DFT results

1. C₄H₁₀N₂O₁₀Zn(001) slab (C2/c), outermost layer H, subsurface O and H, from the bulk band edges: r2SCAN+rVV10 conduction band minimum below the vacuum level 3.20 eV
2. diamond-cubic Ge (Fd-3m), P on Ge's site next to Sb on Ge's site: HSE06 hybrid DFT ε(0/+2) − E_v 0.41 eV, E_c − ε(0/+2) 0.34 eV
3. m-zirconium dioxide, defect pair of a La dopant on a Zr site and a Ta dopant on a Zr site (La_{Zr}–Ta_{Zr}): HSE06 hybrid DFT binding energy of the complex (Fermi energy at mid-gap, energy released on pairing) 0.29 eV, binding energy of the complex (Fermi energy at the conduction band edge, energy released on pairing) 0.13 eV, binding energy of the complex (neutral pair from neutral constituents, energy released on pairing) 4.12 eV
4. lutetium pyrosilicate (C2/m), N dopant on an O site (N_{O}), site 2c at 0 0 0.5: HSE06 hybrid DFT zero-phonon line energy E_ZPL for capture of an electron by the defect with charge 0 3.67 eV, reorganisation energy λ for electron capture by a centre of charge 0 1.33 eV, average vibrational quantum for electron capture by a centre of charge 0 86 meV, lower bound on the electron–phonon coupling strength (Huang–Rhys S) for electron capture at defect charge 0 15.5, classical activation energy for non-radiative electron capture by a centre of charge 0 1.03 eV, peak emission energy E_em for electron capture at charge 0 (if radiative) 2.34 eV
5. GaLu₅S₉ (P1̄), Lu self-interstitial (Luᵢ): HSE06 hybrid DFT (remark: further charges may be stable) ε(0/+1) − E_v 2.71 eV, donor ionization energy (0/+1) 0.05 eV
6. Ge₂MgTb₂(100) slab (P4/mbm), outermost layer a half layer of Mg, subsurface Ge: r2SCAN meta-GGA surface energy per unit area 1.29 J m⁻²
7. Sr2GaNbO6 (I4/m), Mg on Ga's site: r2SCAN with HSE06 band edges number of singly occupied orbitals in the +1 charge state 0.00, number of singly occupied orbitals in the 0 charge state 1, number of singly occupied orbitals in the -1 charge state 0.00
8. Ag₃AuBa₆ (P2₁/m): r2SCAN meta-GGA total spin magnetic moment with spin-orbit coupling 0.58 μB per formula unit